Computed values

At the r2SCAN+SOC level, a neutral palladium-site vacancy (V_{Pd}) in PdTa2C in R-3m, #166 (28-atom cell, μi = μi(pure element)) (remark: doubtful: it includes the strain energy of another functional's geometry) shows a formation energy of 2.6 eV. At the r2SCAN+D3(BJ)-ATM level, a neutral palladium-site vacancy (V_{Pd}) (site 3 of 3) in ordered LaPd2As1.5P0.5 in P-4m2, #115 (40-atom cell, μi = μi(pure element)) shows a formation energy of 1.6 eV.